Formula	Symmetry	Functional	CBM effective mass [m₀]
Li₄O₆ScU	#5	r²SCAN+U	13.00
InMnScTe₃	#63	r²SCAN+rVV10	1.70
ZnCrP2O7	P-1	r²SCAN+U	3.10
C9H10Cl2N2	P-1	r²SCAN+rVV10	15.00
C9H4CoN2O4	P21/c	r²SCAN+rVV10	22.00
C₂₀H₁₄I₂N₄O₂	#2	r²SCAN+rVV10	2.80
Li3Y3USe8	R-3m	r²SCAN+rVV10	8.60
Li₂PbS₂Se₂Si	#5	r2SCAN meta-GGA	0.50
C4H14N2O7S2Zn	P-1	r²SCAN+rVV10	3.30
SeSn	#11	r²SCAN+rVV10	0.19
At₅LiNa₄	#166	r²SCAN+rVV10	0.21
CsRbSe₃Sn	#12	r²SCAN+rVV10	1.20
AgCl₅KPu	#15	r²SCAN+rVV10	17.00
Bi2ScCrO6	P21/c	r²SCAN+U	0.62
B₂BaSe₄	#66	r²SCAN+rVV10	0.54
Pd₄Rb₂S₁₇U₆	#128	r2SCAN meta-GGA	3.50
BaScSe3	C2/m	r²SCAN+rVV10	0.80
C₈H₈O₃	#2	r²SCAN+rVV10	6.80
Cl₆CrFr₂Li	#164	r²SCAN+U+rVV10	7.40
C₁₀H₁₂Br₆N₄O	#43	r²SCAN+rVV10	6.10
Br₃Fr₄H	#65	r²SCAN+rVV10	0.86
Al₄Cr₂O₁₂Zn₃	#12	r²SCAN+U	1.90
BaFeLi₃N₃	#148	r2SCAN meta-GGA	3.60
MoO₆Sr₄	#15	r²SCAN+U	18.00